Computed values

Q: What does ωB97M-V//r2SCAN+rVV10 give for the reaction OH* + MeSO3H → O3SMe* + H2O (MeSO3H = methanesulfonic acid) on amorphous SiO<sub>2</sub> with a methylated surface, used as a model of SiOCH, having 2.8 Si-CH<sub>3</sub> and 1.4 OH per square nanometer (1.45 nm² cell) (remark: r2SCAN+rVV10 missed its lab check on barriers; a higher saddle may lie on the way; a lower path may exist; one patch of a glass that a learned potential made; the saddle covers only part of the step; the slab may have a lower form)?
A: The activation barrier from the adsorbed state is 0.91 eV and the apparent activation energy relative to the separated reactants is -0.09 eV.

Q: What does RPBE on r2SCAN geometries give for Au<sub>Ni</sub> in nickel silicide NiSi (space group Pnma, no. 62) (remark: not checked against measurements)?
A: The solution energy of Au relative to bulk Au and bulk Ni is 1.72 eV.

Q: What does r2SCAN+rVV10//rev-vdW-DF2 give for AlF adsorbed on Al/Rh-terminated RhAl(110) (1.01 nm² cell) (remark: not checked against measurements; the surface itself rearranges; at best metastable in rev-vdW-DF2; lies above a mixture of thinner and denser layers in rev-vdW-DF2)?
A: The coverage-averaged adsorption energy at 12.9/nm², per adsorbate, negative when stable is -2.83 eV.

Q: What does rev-vdW-DF2 give for O<sub>2</sub>* → 2 O* on the Si-terminated (112) surface of tetragonal MoSi<sub>2</sub> with 7.3 preadsorbed O atoms per nm² (1.24 nm² cell) (remark: this method missed its lab check on clean surfaces' barriers; the surface itself rearranges; the layer rearranges into a lower form than its reference; an adsorbed state may be short-lived; it may split as it lands; the layer has a lower arrangement that the search missed; counts from the reactant's rearranged layer; the top may be too high, as its layer is in a higher form than the reactant's; may include a further rebuilding of the surface)?
A: The energy barrier for the surface reaction from the adsorbed initial state is 0.54 eV.

Q: What does rev-vdW-DF2 give for the reaction ZnF* + H* → Zn* + HF* on Ru(0001) (remark: the saddle is only one stage's, and another may be higher; DFT didn't follow the whole path)?
A: The zinc-fluorine distance in the activated complex (bond being broken) is 2.00 Å, the forming F-H bond distance at the TS is 1.30 Å, the imaginary frequency of the transition state (magnitude, rigid slab) is 1062 cm^-1, the net Bader charge of the adsorbate at the transition state is 0.04 e and the ZPE correction to E<sub>a</sub>,fwd is -0.09 eV.

Task: estimate the a mean-field microkinetic model on rev-vdW-DF2 (worse than guessing on published processes) result for thermal ALD of CuAl2 on Al-terminated θ-CuAl2(001) from Cu(P(CH3)3)Cp, then Al(CH3)3, then H2 (doses: 10 Pa for 2 s then 100 Pa for 10 s then 100 Pa for 10 s, with 5 s purges) (remark: this model missed its lab check; the precursor already loosens a ligand as it lands; the model has no sink for the precursor's carbon, so any that stays limits growth; saturation is unsure, as dense layers rebuild the surface; no growth of CuAl2, with solid C favoured; that may be false, as this functional puts deposition too far uphill; not yet steady).
Answer: net Al GPC at 100 °C 0.00 atoms/nm², net Cu GPC at 100 °C 0.011 atoms/nm², net Al GPC at 200 °C 0.00 atoms/nm² and net Cu GPC at 200 °C 0.011 atoms/nm²

Q: What does DFT-HSE06 give for diffusion of the O vacancy along the (101) twin boundary in monoclinic HfO2 (charge +2) (remark: not checked against measurements; no finite-size charge correction)?
A: The migration energy barrier in the [010] direction is 1.34 eV, the migration energy barrier in the [-101] direction is 0.89 eV and the migration barrier along the easiest direction, referenced to bulk is 0.05 eV.

Task: estimate the ωB97M-V//ωB97X-D3(BJ) result for the gas-phase dissociation SiCl2(C2H4)⁻ (rearranged) → SiCl2⁻ + C2H4 (remark: not checked against measurements).
Answer: D(0 K) 0.47 eV

Task: estimate the DFT-r2SCAN result for P21/c Hf<sub>0.5</sub>Zr<sub>0.5</sub>O<sub>2</sub> with 12.5% of the cations replaced by Cr, charge-balanced by O vacancies at 3.12% site concentration (stress-free, one quasi-random Hf14Zr14Cr4O62 cell) (remark: not checked against measurements).
Answer: shortest edge length of the pseudo-cubic unit cell 5.089 Å, intermediate axis length of the pseudocubic unit cell 5.185 Å and length of the longest pseudocubic cell edge 5.251 Å

Task: estimate the r2SCAN+rVV10 result for the band of the bend of NH bonded to Mo and N (the lower in wavenumber of 2 such; one mode per cell) at the reacting site after the step N-MoF5* + N2H4 → N-MoF4(NHNH2)* + HF (earlier: MoF6 binds at N-H and loses F as HF; one surface proton had also moved) on β-Si3N4(0001) with 6.0 NH2 and 6.0 NH per nm² (1.5 nm² cell) (remark: the product may have lower forms; less sure, as it couples to atoms that were held).
Answer: participation of the named motion in the band 61 %

Task: estimate the ωB97X-D3(BJ) result for the reactant complex of the gas-phase oxidative addition Ru(chd)(CO)2 + NH3 → RuH(NH2)(chd)(CO)2 (singlet; chd: 1,3-cyclohexadiene).
Answer: entropy relative to the separated reactants at 298 K and 1 bar -145.5 J/(mol K) and Hirshfeld partial charge summed over the first reactant's atoms -0.22 e

Q: What does rev-vdW-DF2 give for adsorbed CCHCHCC on Cu(111) (remark: this method missed its lab check)?
A: The ΔE<sub>f</sub> [CH<sub>4</sub>(g)/H<sub>2</sub>(g) reference] is 8.42 eV.

Task: estimate the DFT (LDA) result for a stack of α-In2Se3 (fourfold side down), α-In2Se3 (fourfold side up) and α-In2Se3 (fourfold side down) (bottom to top) in AbBcA CbAaC BcCaB stacking (sites lettered from the bottom, anions in capitals) (remark: not checked against measurements; the LDA lacks long-range dispersion).
Answer: interlayer binding energy per interface 10.78 meV/Å^2

Task: estimate the HSE06 (relaxed in HSE06) result for an O vacancy in amorphous In-Zn oxide (In:Zn = 5:1) (174-atom sample no. 5, Fermi level at the conduction band minimum, against ½O2) (remark: a learned potential made the glass; not checked against measurements; corrected for the glass's own relaxation).
Answer: site-minimum formation energy, charge +2 1.34 eV

Task: estimate the DFT-r2SCAN result for a Ga atom (bonded to 5 O; to 4 O without the defect; 2.30 Å from the defect) at interstitial H (charge -1; as a hydroxyl; nearest metals Ga at 2.3 Å, Ga at 2.4 Å, Ga at 2.4 Å, Ga at 2.9 Å and Ga at 3.0 Å) in amorphous Ga-Zn mixed oxide with a molar Ga-to-Zn ratio of 5:1 (remark: not checked against measurements; a learned potential made the glass; metals trap two of the electrons, and in HSE06 such forms are almost never as stable as charge +1; without the cell's charged background, about 0.2 eV higher per unit of positive charge; with the core hole its sign may differ).
Answer: Ga 1s BE shift (initial state only) vs. mean Ga BE of the defect-free film -0.66 eV and Ga 1s binding energy shift in the initial-state approximation, relative to the same atom without the defect -0.84 eV

Task: estimate the PBE0-D3(BJ) result for gaseous InMe2(iBu).
Answer: shortest In-C bond length (center to ligand) 2.168 Å, longest indium-carbon distance from centre to ligand 2.180 Å, IAO charge on the central In 0.95 e and atoms-in-molecules (AIM) charge of the central In atom 1.22 e